First-principles data

## Ta4CuB (P4/mcc)
DFT (r2SCAN) results
elastic tensor component C11: 355 GPa
elastic tensor component C12: 172 GPa
elastic tensor component C13: 157 GPa
elastic tensor component C33: 367 GPa
elastic tensor component C44: 132 GPa
elastic tensor component C66: 141 GPa

## Sr2Au2In (C2/c)
DFT (r2SCAN) results
density of electronic states at εF: 0.62 per eV per atom